First-principles data

B3LYP-D4/C-PCM with no outer waters run on aqueous [SbCl3(OH)]⁻, seesaw, singlet finished: d_min(Sb–Cl) = 2.466 Å, maximum Sb–Cl bond length = 2.678 Å, d(Sb–OH) = 2.016 Å